When Ga$_2$Ge$_3$Bi$_5$ in P2$_1$/m, #11 is calculated with r2SCAN+rVV10, the crystal density is 7.85 g/cc, the energy above the lowest-energy combination of other phases is 66 meV per atom, the cohesive energy of the solid is 3.03 eV/atom and the electronic density of states at the Fermi level N(E$_F$) is 0.20 per eV per atom.

When CoGeNS$_2$ in Pmm2, #25 is calculated with r2SCAN+rVV10, the largest atomic magnetic moment is 1.89 μB, the saturation magnetization is 0.01 T, the abs((N_↑ − N_↓)/(N_↑ + N_↓)) at E$_F$ is 21 % and the energy change from FM to the most stable non-FM ordering is -58 meV per magnetic atom.

When Fe$_2$AgGe in P$\bar{3}$, #147 is calculated with r2SCAN meta-GGA, the volume is 14.3 Å3/atom.

We ran r2SCAN meta-GGA on the (103) surface of Nb2V4InSn in P4/mmm and found that its surface energy per unit area is 2.08 J/m².

When CsZn4Fe5S12 in P1 (transition: Néel) is calculated with r2SCAN linear response, the molecular-field Néel point from a linear-response calculation is 1243 K, the θ$_{CW}$ (linear response) is -1300 K, the spin-wave bandwidth (linear response) is 181 meV and the magnon velocity from linear response is 52.1 km/s.

We ran r2SCAN meta-GGA on YNbCo in Pnma, #62 and found that its volume is 19.1 Å3/atom.

When MnIr$_3$ in Pm$\bar{3}$m, #221 is calculated with r2SCAN meta-GGA, the E$_{form}$ is -0.22 eV/atom.

We ran r2SCAN+rVV10 on MoMn$_3$As$_3$ in C2/m, #12 and found that its crystal density is 7.15 g/cc, its energy above the lowest-energy combination of other phases is 50 meV per atom, its cohesive energy of the solid is 4.00 eV/atom and its electronic density of states at the Fermi level N(E$_F$) is 0.43 per eV per atom.

When Y$_6$CrGe in P2$_1$/m, #11 is calculated with r2SCAN meta-GGA, the crystal density is 4.72 g/cc, the cohesive energy of the solid is 4.23 eV/atom and the electronic density of states at the Fermi level N(E$_F$) is 0.682 per eV per atom.

When the (310) surface of Pa3C4 in I-43d is calculated with r2SCAN meta-GGA, the surface energy per unit area is 0.86 J/m².

We ran r2SCAN+U on Cu$_4$FeGa$_3$Rh$_2$O$_{11}$ in P3m1, #156 and found that its volume is 11.3 Å3/atom.

When LaCuZrN$_2$ in P2$_1$/m, #11 is calculated with the learned potential PET-MAD, at its own relaxed structure and not DFT's, the volume after relaxation with a machine learning potential is 14.40 Å3/atom, the formation energy from a machine learning potential at its own optimized geometries is -1.359 eV/atom and the ΔE$_{MLIP}$ vs. competing phases (all phases MLIP-relaxed) is 72 meV per atom.